DFT results

Q: What does PBEsol give for a neutral Cr vacancy in Ta4Cr3 in P6/mmm (28-atom cell, Cr-rich)?
A: The E_f is 3.63 eV.

Q: What does PBEsol give for neutral v_C (site 2 of 2) in K3ReC4N4O2 in #2 (28-atom cell)?
A: The theoretical max. energy gap near EF is 2.268 eV and the theoretical energy of the lowest unoccupied state relative to the highest occupied state is 2.268 eV.

Task: estimate the LDA result for the (11-20) surface plane of Sc4Ag2ZnGa in #166 (7.1 Å film).
Answer: near-Fermi-level density of states (DOS, window half-width ≈ 0.2 eV) 1.081 states/eV per atom

Task: estimate the r2SCAN result for Ti_Nb in KSrNb2O6F in #71 (1 in 8).
Answer: length of lattice vector a 3.846 Å, lattice constant b 7.655 Å, c lattice constant 22.53 Å, average bond length at the dopant site (5 nearest neighbors) 1.931 Å and relative change in mean atomic volume -0.210 %

Q: What does HSE06 give for the (110) surface plane of Co3Al2Si in #123 (7.9 Å film) (remark: doubtful: the result may owe much to the strain of another method's geometry)?
A: The work function φ is 4.41 eV.

Q: What does WC give for neutral Li_i in Rb2ZnGe in #63 (32-atom cell, from the pure elements) (remark: doubtful: it includes the strain energy of another functional's geometry)?
A: The E_f is 0.78 eV.

Q: What does r2SCAN give for a (110) slab of Mg2Sc2MnS6 (about 10 Å thick (on the ordered crystal's own axes), with Te for the outermost S)?
A: The largest single-site spin moment (m_max) is 4.392 μB.

Task: estimate the BEEF-vdW result for the (100) surface plane of LaZnPO in #129 (12.0 Å film) (remark: doubtful: it includes the strain energy of another functional's geometry).
Answer: surface energy γ 0.91 J/m²

Task: estimate the PBEsol result for Hf2NbAg in #123.
Answer: V/N 19.2 Å3/atom

Task: estimate the optB88-vdW result for neutral v_N (site 1 of 3) in Nb5WC3N3 in #156 (48-atom cell).
Answer: near-Fermi-level density of states (DOS, window half-width ≈ 0.4 eV) 0.379 states/eV per atom

Q: What does PBEsol give for Ni_Zn in La3Pt4Zn4 in #12 (1 in 12)?
A: The energy of substitution is 0.61 eV.

Task: estimate the HSE06 result for the (010) surface of Ba3SiI2 in Fddd (6.9 Å film).
Answer: mean NN distance 3.268 Å, distance between the top and bottom atomic planes of the slab 3.874 Å and minimum distance between any two atoms 3.065 Å